First-principles data

With DFT-r2SCAN, we obtain for the Mn_Cu–P_Cu defect pair in Cu [Fm-3m] (2.56 Å pair in a 108-site cell, parent sites 2.53 Å apart, 4 host atoms common to both first shells) a change in relaxation volume upon pair formation of -0.1 Å3, a maximum host-atom displacement of 0.05 angstrom, a QTAIM atomic charge q(Mn) of 0.74 e, a d_min(Mn-Cu) of 2.56 angstrom, an off-center displacement of Mn of 0.02 angstrom and a QTAIM atomic charge q(P) of -0.64 e. With DFT-r2SCAN, we obtain for the C-H pair (interstitial C and interstitial H) in Rh [Fm-3m] (108-site supercell, 2.77 Å apart, sharing 2 host neighbours, C beside 6 Rh, H beside 6 Rh) a change in relaxation volume upon pair formation of -0.1 Å3, a maximum host-atom displacement of 0.11 angstrom, a QTAIM atomic charge q(C) of -0.55 e, a d_min(C-Rh) of 1.99 angstrom, a QTAIM atomic charge q(H) of -0.08 e and a d_min(H-Rh) of 1.92 angstrom. Calculations on the Mn-Mn pair (Mn on Cu's site) in CuAl2 [I4/mcm] (θ phase structure, 96-site supercell, 2.33 Å apart, on lattice sites 2.40 Å apart, sharing 4 host neighbours, antiparallel moments) with DFT-r2SCAN yield a change in relaxation volume upon pair formation of -1.7 Å3, a maximum host-atom displacement of 0.04 angstrom, a QTAIM atomic charge q(Mn) of -1.86 e, a d_min(Mn-Cu) of 2.44 angstrom and an off-center displacement of Mn of 0.04 angstrom. With DFT-r2SCAN, we obtain for the interstitial-substitutional C-S pair (S on the Ru site) in Ru [P6_3/mmc] (supercell of 96 sites, d_pair = 2.45 Å, no host neighbors in common, CN(C–Ru) = 5) a change in relaxation volume upon pair formation of -0.3 Å3, a maximum host-atom displacement of 0.19 angstrom, a QTAIM atomic charge q(C) of -0.75 e, a d_min(C-Ru) of 1.98 angstrom, a QTAIM atomic charge q(S) of -0.46 e and a d_min(S-Ru) of 2.19 angstrom.